Calculated properties

compound  system  method  shortest hydrogen–molybdenum distance, from the molecule to the surface [Å]
Si(100)-(2×1), with one H on each dimer atom, carrying the product of Si-H* + MoCl5 → Si-MoCl4* + HCl  H2 adsorbed, 1.18 nm² cell  r²SCAN+rVV10  3.62